Simulation summary

We ran r2SCAN on the (010) surface of CoAsS [Pmn21] (13.6 Å film) and found that its work function is 4.65 eV.
When a free-standing 2D crystal of ZrSnSe4 [Cmc21] (1-layer-thick film) is calculated with r2SCAN+D3(BJ), the mean distance to the nearest neighbour is 2.557 Å, the height between the outermost atoms is 7.124 Å, the lattice constant a is 3.804 Å and the lattice constant b is 10.86 Å.
When a film, in (001) orientation, of Mg4Y3Cu2 (slab thickness of about 8 Å, indexed in the ordered cell, Y atoms nearest the surface replaced with La) is calculated with PBEsol, the mean distance to the nearest neighbour is 2.835 Å, the height between the outermost atoms is 5.833 Å and the distance from a replaced site to the nearest atom of the rest of the film is 2.817 Å.
We ran PBEsol on Cu_Pd (next to 7 Ga, 1 Hf and 6 Pd) in HfPd3Ga2 [P-3m1] (site fraction 1/18) and found that its substitution energy is 1.20 eV.
When Cl_S in Li4SSe [P4/mmm] (site fraction 1/4) is calculated with SevenNet-0 (machine-learned potential), the substitution energy is -0.10 eV.
We ran r2SCAN+SOC on Se substituting for N in TaMoN [P4/nmm] (12.5% Se) and found that its density of states within about 0.4 eV of the Fermi level is 0.268 states/eV per atom.
When Ge_Al in PtPdAgAl [P4mm] (site fraction 1/8) is calculated with MS-PBEl (remark: doubtful: it includes the strain energy of another functional's geometry), the substitution energy is 1.52 eV.
When Te_Se in TiSe (titanium monoselenide) [P-6m2] (site fraction 1/18) is calculated with r2SCAN+D3(BJ)-ATM, the density of states within about 0.4 eV of the Fermi level is 0.322 states/eV per atom.
When Y_Sc (11-fold site) in Sc6WSb2 [P31m] (site fraction 1/18) is calculated with optPBE-vdW, the calculated gap between filled and empty levels is 0.000 eV.
When the (11-20) surface of LiBaBi [P63/mmc] (9.9 Å film) is calculated with HSE06, the surface energy is 0.61 J/m2.
When In_B in Ni2B (dinickel boride) [I4/mcm] (site fraction 1/8) is calculated with r2SCAN, the lattice constant a is 5.110 Å, the lattice constant c is 4.301 Å, the mean distance from the doped site to its 10 nearest neighbours is 2.415 Å and the change in volume per atom is 9.745 %.
When the CoCu3Sn6 (001) surface [P21/c] (9.1 Å thick film) is calculated with HSE06 (remark: doubtful: it includes the strain energy of another functional's geometry), the surface energy is 0.77 J/m2.
When V_Au× (site 3 of 5) in TaAu5 [Amm2] (Ta-rich environment, 36 atoms per supercell) is calculated with r2SCAN+rVV10 (remark: doubtful: it includes the strain energy of another functional's geometry), the formation energy is 0.59 eV.
We ran PBEsol on the Mg3IrCu2 (10-10) surface [P-3m1] (3.8 Å thick film) (remark: doubtful) and found that its density of states within about 0.2 eV of the Fermi level is 0.334 states/eV per atom.
When Al_Si in Ti4Si2CN [P-3m1] (site fraction 1/8) is calculated with r2SCAN+D3(BJ), the density of states within about 0.4 eV of the Fermi level is 0.385 states/eV per atom.
When Ir4Mg3Si [Fmmm] is calculated with r2SCAN, the lattice constant a is 6.040 Å, the lattice constant b is 6.038 Å, the lattice constant c is 12.28 Å, the density is 12.90 g/cm³, the mean distance to the nearest neighbour is 2.601 Å and the mean distance from Mg to its 8 nearest neighbours is 2.649 Å.